Formula & Space group & System & Theory & Remark & Result & expt. \\
\hline
6H-silicon carbide & P6$_{3}$mc, No. 186 & +4.5% biaxial strain parallel to (0001), zero out-of-plane strain & PBEsol & - & hole mass (harmonic mean over directions) 0.507 m_e; energy relative to the unstrained cell 71.33 meV/atom; mean in-plane stress, positive in tension 22.28 GPa & unstrained SiC (6H, P63mc): hole mass = 1 m_e \\
WMoO$_{6}$ & P4/nmm, No. 129 & at p = 10 GPa & PBE & doubtful: the gap is so narrow that the bands may be inverted & hole mass (harmonic mean over directions) 1.538 m_e & - \\
tungsten triselenide & P4/ncc, No. 130 & - & r2SCAN+D3(BJ) & - & hole mass (harmonic mean over directions) 1.372 m_e; energy relative to the P-421m structure -119.4 meV/atom & - \\
Y$_{4}$InN$_{5}$ & R$\bar{3}$m, No. 166 & - & PBE & - & hole mass (harmonic mean over directions) 0.459 m_e & - \\
Al$_{2}$B$_{4}$N$_{3}$As$_{3}$ & Amm2, No. 38 & - & r2SCAN+rVV10 & - & hole mass (harmonic mean over directions) 0.570 m_e & - \\
magnesium hafnate & Cmce, No. 64 & - & PBEsol & - & hole mass (harmonic mean over directions) 1.422 m_e & - \\
Ge$_{5}$SiN$_{8}$ & Pm, No. 6 & - & rev-vdW-DF2 & doubtful & hole mass (harmonic mean over directions) 6.668 m_e & - \\
GeSi$_{2}$N$_{4}$ & Imma, No. 74 & biaxially strained by +0.8% in the (001) plane & PBEsol & - & hole mass (harmonic mean over directions) 0.675 m_e; energy relative to the unstrained cell 1.749 meV/atom; mean in-plane stress, positive in tension 4.101 GPa & - \\
KMgLuH6 & P3m1 & - & r²SCAN & - & hole mass (harmonic mean over directions) 0.399 m_e & - \\
MgCd$_{2}$Se$_{3}$ & P2$_{1}$, No. 4 & +1% strain along [010], no Poisson relaxation & PBEsol & doubtful: it relaxed to a cell whose proportions differ from the given one's by over 8% & hole mass (harmonic mean over directions) 0.313 m_e; energy relative to the unstrained cell 0.602 meV/atom; uniaxial stress, positive in tension 0.697 GPa & - \\
ScNbO4 & P-4m2 & - & revPBE & - & hole mass (harmonic mean over directions) 1.256 m_e & - \\
W4SeS7 & Cm & -1.2% biaxial strain in the (100) plane & PBE+D3(BJ) & - & hole mass (harmonic mean over directions) 0.711 m_e; energy relative to the unstrained cell 5.042 meV/atom; mean in-plane stress, positive in tension -3.686 GPa & - \\
niobium pentoxide & Pmm2, No. 25 & - & PBEsol & - & hole mass (harmonic mean over directions) 1.923 m_e & - \\
HfGeO4 & Cmmm & - & LDA & - & hole mass (harmonic mean over directions) 1.754 m_e & - \\
SnGeSeTe & R3m & +3.38% shear strain between [0001] and [1-100] & r²SCAN & - & hole mass (harmonic mean over directions) 0.103 m_e & - \\
defect chalcopyrite cadmium gallium selenide & I$\bar{4}$, No. 82 & biaxially strained by +4.5% in the (001) plane & LDA & - & hole mass (harmonic mean over directions) 0.283 m_e; energy relative to the unstrained cell 12.70 meV/atom; mean in-plane stress, positive in tension 1.741 GPa & - \\
Mg8S4Te3Se & P3m1 & - & PBE & doubtful & hole mass (harmonic mean over directions) 0.503 m_e & - \\
Mg$_{2}$ScNbO$_{6}$ & P4/mmm, No. 123 & - & GLLB-SC & doubtful & hole mass (harmonic mean over directions) 1.733 m_e & - \\
PbZnSeTe & R3m, No. 160 & - & PBE & - & hole mass (harmonic mean over directions) 0.412 m_e & - \\
Hf$_{2}$ZrO$_{6}$ & P$\bar{3}$m1, No. 164 & - & PBEsol & - & hole mass (harmonic mean over directions) 0.707 m_e & - \\
MgZnSe$_{2}$ & R3m, No. 160 & - & RPBE & - & hole mass (harmonic mean over directions) 0.343 m_e & - \\
BaMgSe$_{2}$O$_{7}$ & Ama2, No. 40 & - & r²SCAN & doubtful & hole mass (harmonic mean over directions) 2.003 m_e & - \\
La$_{3}$YO$_{6}$ & Pm, No. 6 & biaxially strained by -1.5% in the (001) plane & PBEsol & doubtful & hole mass (harmonic mean over directions) 1.454 m_e & - \\
beta-Cu2HgI4 & I-42m & +2.4% biaxial strain in the (100) plane & GFN1-xTB (tight binding) & - & hole mass (harmonic mean over directions) 1.514 m_e; energy relative to the unstrained cell 3.315 meV/atom; mean in-plane stress, positive in tension 0.641 GPa & - \\
cubic potassium tantalate & - & biaxially strained by -3% in the (001) plane & r²SCAN & doubtful & hole mass (harmonic mean over directions) 1.423 m_e & - \\
Re2S4Cl5 & P1 & - & r2SCAN+rVV10 & doubtful & hole mass (harmonic mean over directions) 5.458 m_e & - \\
Na2Bi2S3Te & Cm & - & PBEsol+D3 & - & hole mass (harmonic mean over directions) 0.714 m_e & - \\
SnGe$_{4}$STe$_{4}$ & R3m, No. 160 & - & MS2 & doubtful & hole mass (harmonic mean over directions) 0.179 m_e & - \\
double perovskite strontium magnesium tungstate & I4/m, No. 87 & - & PBEsol & doubtful & hole mass (harmonic mean over directions) 1.908 m_e & - \\
SnSi$_{3}$Ge$_{4}$ & P$\bar{4}$m2, No. 115 & uniaxial strain ∥ [001]: -0.8% & PBE & doubtful: the gap is so narrow that the bands may be inverted & hole mass (harmonic mean over directions) 0.078 m_e & - \\
Hf$_{3}$GeSi$_{2}$N$_{8}$ & Pm, No. 6 & - & RPBE & doubtful & hole mass (harmonic mean over directions) 2.095 m_e & - \\
Ge$_{2}$SSe & - & two-dimensional crystal, biaxially strained in plane by -2% & PBE & - & hole mass (harmonic mean over directions) 0.115 m_e & - \\